At the DFT (r2SCAN) level, orthorhombic Sc$_{3}$CoC$_{4}$ (Immm, orthorhombic) shows a transport spin polarization (negative if minority spins dominate) of 0.00 %, a minimum plasma frequency over all directions of 1.29 eV, an ω$_{p}$ (maximum over directions) of 2.64 eV, a ρλ product of 30.6 10⁻¹⁶ Ω m², a (ρλ)_min (best transport axis) of 20.2 10⁻¹⁶ Ω m² and a resistivity times electron mean free path along the axis where the product is largest of 74.3 10⁻¹⁶ Ω m².
According to r²SCANh, rhombohedral Li$_{2}$Ta$_{4}$O$_{11}$ (R$\bar{3}$c, rhombohedral) has a calculated minimum direct energy gap of 5.00 eV, a calculated band gap with SOC of 4.70 eV, a crystal density of 7.48 g/cm³ and an energy relative to competing phases of 29 meV/atom.
At the DFT (r2SCAN) level, VCo2Ni (R-3m) shows a transport spin polarization (negative if minority spins dominate) of -10 %, a minimum plasma frequency over all directions of 2.59 eV, an ω$_{p}$ (maximum over directions) of 2.66 eV, a ρλ product of 19.1 10⁻¹⁶ Ω m², a (ρλ)_min (best transport axis) of 18.4 10⁻¹⁶ Ω m² and a resistivity times electron mean free path along the axis where the product is largest of 19.5 10⁻¹⁶ Ω m².
At the DFT (r2SCAN) level, orthorhombic Y$_{3}$Rh$_{6}$Ga$_{5}$ (Pmmn, orthorhombic) shows a bulk modulus K of 138 GPa.
According to DFT (r2SCAN), V2Mn3Ga (Cmmm) has a maximum on-site magnetic moment of 3.16 μB, a saturation magnetisation μ_0M_s of 0.59 T and an absolute value of the spin polarization at E$_{F}$ of 39 %.
According to r²SCAN+U+rVV10, triclinic Cu$_{3}$MgV$_{4}$O$_{14}$ (P1, triclinic) (remark: the magnetic order is undecided) has a maximum on-site magnetic moment of 0.73 μB, a saturation magnetisation μ_0M_s of 0.04 T and an E(lowest non-FM order) − E(FM) of -5 meV per magnetic atom.
At the DFT (r2SCAN) level, monoclinic BaRhSn (P2$_{1}$/c, monoclinic) shows a crystal density of 6.78 g/cm³, an energy relative to competing phases of -26 meV/atom, an energy of cohesion of 4.25 eV per atom and a total density of states (TDOS) at E$_{F}$ of 0.51 per eV per atom.
At the strained cells' levels (r²SCAN, without spin-orbit coupling) level, tetragonal AgZn$_{2}$InTe$_{4}$ (I$\bar{4}$2m, tetragonal) shows a deformation potential constant E$_{1}$ for electrons of 6.1 eV.
At the Ziman's formula (on r²SCAN's electron-phonon coupling, with PBEsol's spin-orbit correction) level, trigonal Sc$_{2}$HfN$_{3}$ (P$\bar{3}$m1, trigonal) shows a temperature coefficient of the phonon-limited resistivity at 300 K (r2SCAN, with any spin-orbit correction) of 0.493 % per K.
According to G0W0@r²SCAN, trigonal LiHfSe$_{2}$ (P$\bar{3}$m1, trigonal) has a G0W0 band narrowing at the Fermi level (r2SCAN starting point) of 2 %, a width of the occupied bands in r²SCAN-based single-shot GW of 1.09 eV and a G0W0 quasiparticle weight at the Fermi level (r2SCAN starting point) of 0.666.
According to r²SCAN+rVV10, tetragonal TlLaTiO$_{4}$ (P4/nmm, tetragonal) has a calculated bandgap of 2.67 eV.
At the HSE06 with spin-orbit coupling where it matters, at 300 K level, monoclinic ordered ZnSnAs$_{0.5}$P$_{1.5}$ (C2, monoclinic) shows an electron density-of-states effective mass (HSE06) of 0.10 m0.
At the DFT (r2SCAN) level, Zr4TlC2 (Cmcm) shows a net magnetization of 0.00 Bohr magnetons per atom.
At the G0W0@r²SCAN level, rutile germanium dioxide (P4$_{2}$/mnm, tetragonal) (start: r²SCAN, carriers: holes) shows a G0W0 hole effective mass along the lightest direction of 1.26 m0, a hole mass m$_{h}$ at the G_0W_0 level (max. over directions) of 1.87 m0, an assured hole DOS mass m$_{dh}$ from single-shot GW of 1.41 m0, a G₀W₀ valence-band complexity factor of 1.0 and an assured p-type complexity factor calculated with G0W0 of 1.0.
According to DFT (r2SCAN), a (010)-oriented orthorhombic V$_{3}$C surface (Cmcm, orthorhombic) has a vacuum work function of 4.28 eV.
At the r²SCANh level, triclinic Cu$_{3}$ZnV$_{4}$O$_{14}$ (P1, triclinic) shows a ΔE$_{f}$ of -2.01 eV per atom.